According to AM05, NbIr3 in Pm-3m has a DOS within ~0.2 eV of EF of 0.400 states/eV per atom and a mean magnitude of the group velocity on the Fermi surface of 6.023 10⁵ m/s. According to HSE06 hybrid DFT, K5ClI4 in Immm has a calculated bandgap of 4.90 eV. According to WC, cubic MgCu₄Tl in No. 216 has a DOS within ~0.2 eV of EF of 0.434 states/eV per atom and a C12 of 90.98 GPa. According to r2SCAN+D3(BJ), HfSnS4 in P-3m1 (1 + 1 superlattice) has a mean atomic volume of 22.7 Å³ per atom. According to PET-OMAD-S (machine-learned potential), GaB3As3P in P3m1 (remark: without LO-TO splitting) has an ω_max(Γ) of 715 1/cm. According to PET-OMAD-S+D3(BJ) (machine-learned potential), rhombohedral Y₆MoO₁₂ in No. 148 has a mean atomic volume of 13.0 Å³ per atom. At the AM05 level, rhombohedral In₂Ga₃As₂Sb₃ in No. 160 (+0.5% biaxial strain in the (10-10) plane) shows a calculated bandgap of 0.00 eV. According to DFT (PBEsol), Ti3Mg2 in R-3m (-2.4% biaxial strain in the (0001) plane, other dimensions held) has a lowest q = 0 optical phonon frequency ν_opt (minus sign if imaginary) of 162.9 1/cm.